{"compound": "SrMnF6", "space_group": "R-3m", "method": "HSE06 hybrid DFT", "calculated energy gap [eV]": 5.13}
{"compound": "RhTeCl", "system": "neutral Rh vacancy in a sheet, 36 atoms per supercell, pure elements as reference", "method": "DFT (PBEsol)", "ΔEf [eV]": 1.65}
{"compound": "Ba3Nb4O12", "space_group": "Im-3m", "system": "Sr substituting for Ba, 1 in 6", "method": "r2SCAN+SOC", "remark": "doubtful", "D(E) averaged from about 0.4 eV below to about 0.4 eV above EF [states/eV per atom]": 0.178}
{"compound": "T′-La2CuO4", "space_group": "I4/mmm", "system": "Lu substituting for La, 1 in 10", "method": "r2SCAN+D3(BJ)-ATM+SOC", "D(E) averaged from about 0.4 eV below to about 0.4 eV above EF [states/eV per atom]": 0.141}
{"compound": "intermetallic BaZn2Bi2", "space_group": "P-3m1", "system": "(10-11) slab, film thickness 3.6 Å", "method": "HSE06 hybrid DFT", "remark": "doubtful: it includes the strain energy of another functional's geometry", "surface energy [J/m2]": 0.31}
{"compound": "In4GaP5", "space_group": "I-4", "method": "DFT (PBEsol)", "frequency of the lowest Γ-point optical mode (negative values denote imaginary frequencies) [cm⁻¹]": 76.02}
{"compound": "zirconium titanium nitride (Zr2TiN2)", "space_group": "C2/m", "system": "(100) slab, film thickness 9.2 Å", "method": "DFT (PBEsol)", "work function φ [eV]": 2.91}
{"compound": "CuGe2P3", "space_group": "Cc", "system": "(010) surface, 5.7 Å film", "observed": "bulk CuGe2P3 (phase not stated): band gap 0.9 eV (298 K)", "method": "HSE06 hybrid DFT", "calculated energy gap [eV]": 0.00}